SnPbSe2(11-20) surface (space group R-3m, no. 166), thickness t = 8.5 Å by HSE06@PBE → conduction band minimum below the vacuum level 3.6 eV
Sc2YN3(001) surface (space group Immm, no. 71), thickness t = 14.7 Å by GGA-PBEsol → workfunction 3.6 eV
InLu2SbO6 (space group R3, no. 146) by GGA-PBEsol → bulk modulus B_0 136 GPa
AlLiPI(11-20) surface (space group R3m, no. 160), thickness t = 6.3 Å by vdW-DF-cx (remark: doubtful: the cells may differ in a second way, such as a distortion that only some of them made, so their differences needn't come from the stated change) → calculated band gap 1.4 eV
ZnMnS2, slab cut parallel to the (110) plane, around 7 Å thick, {100} surface in the parent cubic setting, substitutional Sn on the outermost Mn sites by GGA-PBE → magnetic moment 0.4 μB/atom
tetratantalum hafnium pentacarbide (space group C2/m, no. 12), neutral O in an interstitial position (O_{i}), pure-element reservoirs, 30-atom supercell by r²SCAN+rVV10 (remark: doubtful: it includes the strain energy of another functional's geometry) → formation enthalpy 2.0 eV
W3Nb2(010) surface (space group Fmmm, no. 69), thickness t = 6.8 Å by GGA-PBEsol → average nearest-neighbor distance 2.722 Å, geometric slab thickness excluding atomic radii 4.604 Å, smallest interatomic separation 2.684 Å
Ta2NbTi2C5 (space group R3m, no. 160) by GGA-PBEsol → D(E) averaged from about 0.4 eV below to about 0.4 eV above E_F 0.301 states/eV per atom
V2EuLaO8 (space group I-4m2, no. 119) by GGA-PBEsol → magnetic moment 0.5 μB/atom
AlNi2As(010) surface (space group Pmc2_1, no. 26), thickness t = 11.4 Å by optB88-vdW (remark: doubtful: it includes the strain energy of another functional's geometry) → surface formation energy 1.2 J/m2
In2PAs (space group I-42d), (110) surface, 6.3 Å film by PET-OMAD-S (machine-learned potential) → surface formation energy 0.6 J/m2
SnGeSeTe (space group Pm), sheet, 2 layers by DFT-LDA (remark: doubtful) → IP 4.3 eV
ordered Ge0.25Si0.75 (space group R-3m, no. 166), neutral Ge vacancy (V_{Ge}), 32 atoms/cell by GGA-PBEsol → D(E) averaged from about 0.4 eV below to about 0.4 eV above E_F 0.496 states/eV per atom
NbVC2 (space group R-3m, no. 166), neutral O in an interstitial position (O_{i}), pure-element reservoirs, 28-atom supercell by r²SCAN → formation enthalpy 2.0 eV
ordered Sc2In0.5Ga0.5 (space group P-6m2, no. 187) by DFT-LDA → ΔH_f -0.5 eV atom⁻¹
palladium disulfide(010) surface (space group Pbca, no. 61), thickness t = 8.4 Å by GGA-PBEsol → workfunction 5.0 eV
WGeSi (space group I4mm), Al substituting for Ge, 1 in 9 by GGA-PBE → ΔE_sub -0.7 eV
carbon(110) surface (space group Fd-3m, no. 227), H-terminated 3.8 Å slab by HSE06@PBE → IP 4.5 eV
NbTiO4 (space group P4/mmm) by r²SCAN → calculated band gap 0.0 eV
ordered NiGe0.125Si0.875 (space group Pm, no. 6) by GGA-PBE → ΔH_f -0.5 eV atom⁻¹
zirconium disilicide, slab cut parallel to the (001) plane, ca. 9 Å thick by GGA-PBE → a-axis lattice constant 3.704 Å, unit-cell parameter b 14.78 Å, average nearest-neighbor distance 2.540 Å, vertical height h between the lowest and highest atoms 7.608 Å
Cd3S2Se (space group P-3m1), As substituting for S, 1 in 8 by r²SCAN+D3(BJ) → ΔE_sub 2.3 eV
sulphohalite (Na6S2O8FCl), neutral S vacancy (V_{S}), 36 atoms/cell by GGA-PBEsol → calculated width of the largest electronic gap close to E_F 2.161 eV, calculated energy gap between occupied and unoccupied states 2.161 eV
Ni2FeMn(100) surface (space group I-4m2, no. 119), thickness t = 3.6 Å by GGA-PBEsol → magnetic moment 2.1 μB/atom